Simulation summary

1. CaFeO2Cl in C2/m, Na substituting for Ca, 1 in 6: r²SCAN (remark: not the ground state) net spin moment of the cell 29 μB, largest spin moment on one atom 3.923 μB
2. CsIF₆ in No. 148, O_F, 1 in 18: LDA net spin moment of the cell 1 μB, largest spin moment on one atom 0.244 μB